DFT results

Formula  Space group  Functional  Remark  Alloy formation enthalpy from the Pm parent compounds Cs3KAu2P2 and Cs3RbAu2P2 [meV atom⁻¹]
monoclinic Au4Cs6KP4Rb  Cm  MS-B86bl  doubtful: it includes the strain energy of another functional's geometry  -0.165